AlN(0001) with 75% of the surface Al atoms terminated by OH and 25% by H2O, after adsorption of 1.0 HF/nm², surface unit cell of 1.00 nm² by r2SCAN+rVV10 (remark: a rebuilt layer, which a real surface needn't reach; the polar slab has an unscreened field; the starting surface has a lower form) → number of broken back bonds in the cell 3
initially clean α-Al2O3(1-102) surface with 8.2 O atoms per nm² each replaced by 2 F, surface unit cell of 1.22 nm² by r2SCAN+rVV10 (remark: a rebuilt layer, which a real surface needn't reach) → number of broken back bonds in the cell 3
Si(110), with one H on each top Si atom, after replacing 7.2 H per nm² by I, 1.25 nm² cell by r2SCAN+rVV10 (remark: a rebuilt layer, which a real surface needn't reach) → number of broken back bonds in the cell 3
ZrN(100), starting from the clean surface, with 7.2 N per nm² each exchanged for 2 O, surface unit cell of 0.84 nm² by r2SCAN+rVV10 (remark: a rebuilt layer, which a real surface needn't reach) → number of broken back bonds in the cell 2
β-Si3N4(10-10) with surface densities of 4.5 nm⁻² NH2 and 4.5 nm⁻² NH, following replacement of 3.0 nm⁻² NH2 with Cl, surface unit cell of 1.32 nm² by r2SCAN+rVV10 → number of broken back bonds in the cell 0
germanium (110), monolayer hydrogen-terminated (one H per top Ge atom), after 0.7 H per nm² are replaced by bromine, surface unit cell of 1.36 nm² by r2SCAN+rVV10 → number of broken back bonds in the cell 0
Ir(111) carrying 0.25 ML fcc-site O in a (2×2) overlayer, with 15.7 F atoms per nm² adsorbed, surface unit cell of 1.02 nm² by r2SCAN+rVV10 (remark: a rebuilt layer, which a real surface needn't reach) → number of broken back bonds in the cell 23
clean monoclinic WO3(001) surface after O-to-S exchange at 2.8 sites per nm², surface unit cell of 1.08 nm² by r2SCAN+rVV10 → number of broken back bonds in the cell 0
reconstructed α-cristobalite SiO2(101) with NH2, after adsorbing 4.9 HCl per nm², surface unit cell of 1.63 nm² by r2SCAN+rVV10 (remark: the surface is metastable, as it has a lower form) → number of broken back bonds in the cell 0
rearranged form of bare monoclinic ZrO2(001), after replacing 2.8 O per nm² by S, surface unit cell of 1.07 nm² by r2SCAN+rVV10 → number of broken back bonds in the cell 0
reconstructed, F-bearing fluorinated wurtzite ZnO(10-10) after substitution of F for O (0.7 O sites per nm², 2 F per site), surface unit cell of 1.34 nm² by r2SCAN+rVV10 → number of broken back bonds in the cell 0